CdZnSeTe in I212121, neutral Te vacancy (site 1 of 2), 32-atom cell, from the pure elements; PBEsol; E$_{form}$ 2.75 eV
WRh8 in I4/mmm, (100) surface, 8.1 Å film; rev-vdW-DF2; density of states within about 0.2 eV of the Fermi energy 1.156 states/eV per atom
YBiSb$_{4}$O$_{8}$BrCl in I4mm, no. 107; TPSS; conduction-band effective mass 0.27 m_e
BaSeAs$_{2}$O$_{8}$ in C2/m, no. 12; HSE06; volume 15.2 Å³ per atom
Pt2AlIn2 in Cm; r²SCAN; theoretical density 11.37 g/cm3; mean nearest-neighbour (NN) spacing 2.626 Å; average nearest-neighbor distance around In (CN = 6) 2.775 Å; average nearest-neighbor distance around Al (CN = 6) 2.794 Å
ZrPdSi in Pnma, no. 62, Zr-site Bi, x_Bi = 12.5%; r²SCAN; calculated energy separation between the highest filled and lowest empty states 0.000 eV
BaPdAg$_{2}$In$_{4}$ in R$\bar{3}$m, no. 166, Pd-site Cu, site fraction 1/4; BEEF-vdW; density of states within about 0.4 eV of the Fermi energy 0.417 states/eV per atom
ε-FeSi, Fe-site W, site fraction 1/16; SCAN+rVV10 (remark: doubtful: the moment doesn't fit the electron count, so bands are partly filled on this k-mesh); net magnetic moment of the simulation cell (spin only) 15.13 μ_B; highest spin magnetic moment among all atomic sites 1.291 μ_B
Au$_{5}$Sn$_{4}$ in I4/m, no. 87, (1 0 1) surface, 11.3 Å thick layer; WC; work function 4.35 eV
Ag$_{3}$O$_{4}$, thin film exposing the (010) face, thickness ≈ 9 Å; AM05; calculated band gap E$_{g}$ 0.00 eV
SrCu$_{2}$B$_{2}$O$_{6}$ in I4/mcm, no. 140, Sr-site Ba, site fraction 1/4; r²SCAN (remark: not the ground state); energy of substitution 0.20 eV
GaS in R$\bar{3}$m, no. 166, S-site vanadium, x_V = 25%; LDA (VWN) (remark: doubtful: the moment doesn't fit the electron count, so bands are partly filled on this k-mesh); net magnetic moment of the simulation cell (spin only) 1.113 μ_B; highest spin magnetic moment among all atomic sites 0.941 μ_B
Ir$_{2}$CoNi in I4/mmm, no. 139, Co-site Zn, x_Zn = 20%; r²SCAN; density of states within about 0.4 eV of the Fermi energy 1.006 states/eV per atom; spin polarisation near the Fermi level 8.92 %; highest spin magnetic moment among all atomic sites 2.015 μ_B
Sn$_{3}$Ge$_{2}$Se$_{10}$ in P$\bar{3}$m1, no. 164, Sn-site Pb (site 2 of 2), site fraction 1/9; HSEsol; density of states within about 0.4 eV of the Fermi energy 0.257 states/eV per atom
Na2NiVF7 in Imma, neutral V-on-Ni antisite, 44-atom cell; r²SCAN (remark: not the ground state; doubtful); calculated max. energy gap near E$_{F}$ 0.927 eV
CdZn$_{5}$S$_{3}$Se$_{3}$ in Cm, no. 8, Zn-site Al (site 3 of 5), site fraction 1/15; PBEsol+D3(BJ) (remark: doubtful: it includes the strain energy of another functional's geometry); energy of substitution 0.81 eV
CaIn$_{3}$Bi$_{2}$ in C2/c, no. 15; HISS; calculated band gap E$_{g}$ 0.00 eV
VIn$_{15}$Se$_{16}$ in P3m1, no. 156; r2SCAN+D3(BJ); highest spin magnetic moment among all atomic sites 1.966 μ_B
Ta$_{5}$Ga$_{3}$ in I4/mcm, no. 140, (1 0 0) surface, 10.2 Å thick layer; r²SCAN; mean nearest-neighbour (NN) spacing 2.636 Å; slab thickness between the outermost nuclei 9.056 Å; shortest nearest-neighbor distance 2.549 Å
Sr3Cu2Ga7 in C2/m, (100) surface, 4.6 Å film; BEEF-vdW; work function 3.41 eV
Mg2Pd9Au in P4/mmm, neutral Au-on-Mg antisite, 24-atom cell, from the pure elements; PBEsol; E$_{form}$ 1.50 eV
Na$_{3}$AuO$_{2}$ in P4$_{2}$/mnm, no. 136, (1 0 0) surface, 14.5 Å thick layer; r2SCAN+D3(BJ)-ATM; surface energy 0.71 J m-2
RbK2Bi in Fm-3m, substitutional barium on the rubidium site (Ba_{Rb}), 1 of 8 replaced; LDA (remark: doubtful); net magnetic moment of the simulation cell (spin only) 0.002 μ_B; highest spin magnetic moment among all atomic sites 0.000 μ_B
La$_{2}$PdSb$_{2}$ in P6$_{3}$mc, no. 186; PBEsol (remark: doubtful); density of states within about 0.4 eV of the Fermi energy 0.247 states/eV per atom